Calculated properties

vdW-DF2 gives Br4Cu2I2Te in P-1 an excess enthalpy over a mechanical mixture of R-3 Cu2TeBr6 and R-3 Cu2TeI6 of 1.738 meV/atom.